DFT results

compound; symmetry; system; method; remark; result
CuAg2InP2O8; C2/m; -; r²SCAN; doubtful; hole mass (harmonic mean over directions) 7.538 m_e
L12 TiAl3; Pm-3m; Ir substituting for Ti, 25% Ir; OFR2; -; density of states within about 0.4 eV of the Fermi level 0.440 states/eV per atom
NbRu2RhAl2; P4mm; (110) surface plane, 8.6 Å thin film; r²SCAN; -; surface energy 2.19 J/m2
Y2RuCo; Fm-3m; (110) surface, 9.4 Å film; GGA-PBEsol; -; "density of states within about 0.2 eV of the Fermi level 1.159 states/eV per atom; spin polarisation near the Fermi level -37.66 %; largest spin moment on one atom 0.780 μB"
TaNb2W2Mo; Cmmm; (010) surface, 11.4 Å film; HSE06; -; work function 4.78 eV
Ta2WMoC4; P3m1; Hf replacing Ta (site 1 of 2), 1 in every 8 substituted; optB88-vdW; doubtful: it includes the strain energy of another functional's geometry; substitution energy 0.38 eV
CaCu11Si; P-1; neutral vacant Cu site (next to 10 Cu), 26-atom supercell; r²SCAN; -; "mean outward shift of the defect site's first shell of neighbours -0.038 Å; largest shift of a host atom 0.100 Å"
Li2US3; C2/m; neutral vacant Li site (site 3 of 3), 36-atom supercell; GGA-PBEsol; -; "net spin moment of the cell 11 μB; largest spin moment on one atom 1.687 μB"
cubic scandium nitride; -; Re replacing Sc, 1 in every 16 substituted; GGA-PBEsol; -; substitution energy 3.91 eV
Ag3Al7; C2/m; (110) surface, 8.7 Å film; r²SCAN; -; work function 4.13 eV
AgCuAl2Se4; I-42m; -; r²SCAN; -; "lattice constant a 5.595 Å; lattice constant c 11.77 Å"
Ga3AlAs4; P3m1; (11-20) surface plane, 6.0 Å thin film; GGA-PBEsol; -; surface energy 0.68 J/m2
Hf3TaRh2; P4/mmm; -; GGA-PBEsol; -; lowest optical phonon at the zone centre (negative if imaginary) 66.08 cm⁻¹
chalcopyrite-type CuPN2; -; Bi replacing Cu, 1 in every 8 substituted; r²SCAN; -; "net spin moment of the cell 0.086 μB; largest spin moment on one atom 0.007 μB"
In5Ga3As3Sb5; Cm; Te replacing As (site 1 of 3), 1 in every 6 substituted; r²SCAN; -; "lattice constant a 29.10 Å; lattice constant b 4.468 Å; lattice constant c 7.661 Å; mean distance from the doped site to its 4 nearest neighbours 2.826 Å; change in volume per atom 2.311 %"
La2PdCu3As4; C222; -; r²SCAN; doubtful: the k-mesh, or the interpolation on it, may be too coarse; "lattice constant a 6.138 Å; lattice constant b 6.198 Å"